formula; space group; system; functional; remark; result
ε1-Cu3Ge; Pmmn; (100) surface, 6.2 Å film; r²SCAN; -; "average nearest-neighbor distance 2.568 Å; film thickness (nucleus to nucleus) 4.470 Å; separation of the closest pair of atoms 2.528 Å"
(101̄0)-oriented MgYPd surface; P6̄2m; slab thickness = 6.4 Å; r²SCAN; -; "average nearest-neighbor distance 2.786 Å; film thickness (nucleus to nucleus) 4.943 Å; separation of the closest pair of atoms 2.684 Å"
Sb3Se4; C2/m; sheet, 2 layers; r²SCAN+D3(BJ); doubtful: the cells may differ in a second way, such as a distortion that only some of them made, so their differences needn't come from the stated change; average nearest-neighbor distance 2.751 Å
Ti4FeZn; P4/mmm; (110) surface, 4.2 Å film; PBEsol; -; "average nearest-neighbor distance 2.477 Å; film thickness (nucleus to nucleus) 2.190 Å; separation of the closest pair of atoms 2.311 Å"
AlVO4; C2/m; (001) surface, 18.1 Å film; r²SCAN; -; "average nearest-neighbor distance 1.764 Å; film thickness (nucleus to nucleus) 16.49 Å; separation of the closest pair of atoms 1.650 Å"
VCrMnGe; F-43m; (110) surface, 4.1 Å film; r²SCAN; doubtful; "average nearest-neighbor distance 2.518 Å; film thickness (nucleus to nucleus) 2.704 Å; separation of the closest pair of atoms 2.512 Å"
(101̄0)-oriented Ca₃CuIn₃Si₂ surface; P6̄2m; slab thickness = 12.5 Å; r²SCAN; -; "average nearest-neighbor distance 2.832 Å; film thickness (nucleus to nucleus) 11.38 Å; separation of the closest pair of atoms 2.697 Å"
(110)-oriented TiAuAl surface; F4̄3m; slab thickness = 8.5 Å; r²SCAN; -; "average nearest-neighbor distance 2.564 Å; film thickness (nucleus to nucleus) 6.411 Å; separation of the closest pair of atoms 2.520 Å"
(100)-oriented YNi₂Al₂ surface; I4/mmm; slab thickness = 6.0 Å; r²SCAN; -; "average nearest-neighbor distance 2.449 Å; film thickness (nucleus to nucleus) 4.261 Å; separation of the closest pair of atoms 2.244 Å"
(110)-oriented TiTa₂C₂ surface; C2/c; slab thickness = 13.3 Å; r²SCAN; -; "average nearest-neighbor distance 2.094 Å; film thickness (nucleus to nucleus) 11.94 Å; separation of the closest pair of atoms 2.054 Å"
(110)-oriented NbRhSb surface; F4̄3m; slab thickness = 8.7 Å; r²SCAN; -; "average nearest-neighbor distance 2.581 Å; film thickness (nucleus to nucleus) 6.994 Å; separation of the closest pair of atoms 2.475 Å"
NiCl₂; P6₃mc; two-dimensional structure, number of layers: 1; r²SCAN+rVV10; -; "average nearest-neighbor distance 2.390 Å; vertical distance between the top and bottom atoms 2.644 Å; a 3.448 Å"
(001)-oriented LaPtAl surface; Pnma; slab thickness = 15.6 Å; PBEsol; -; "average nearest-neighbor distance 2.691 Å; film thickness (nucleus to nucleus) 14.65 Å; separation of the closest pair of atoms 2.561 Å"
(100)-oriented MgNiIn surface; Pnma; slab thickness = 12.8 Å; r²SCAN; -; "average nearest-neighbor distance 2.547 Å; film thickness (nucleus to nucleus) 11.04 Å; separation of the closest pair of atoms 2.474 Å"
(110)-oriented NbRh₂Al₃ surface; P4/mmm; slab thickness = 10.4 Å; r²SCAN; -; "average nearest-neighbor distance 2.569 Å; film thickness (nucleus to nucleus) 8.557 Å; separation of the closest pair of atoms 2.489 Å"
Y₂CuTe; -; film with its surfaces parallel to the (010) planes, thickness ≈ 11 Å, indices referred to the ordered cell, Se substituted for the outermost Te; PBEsol; -; "average nearest-neighbor distance 2.804 Å; vertical distance between the top and bottom atoms 8.405 Å; separation between a replacement atom and the closest atom in the rest of the thin film 2.878 Å"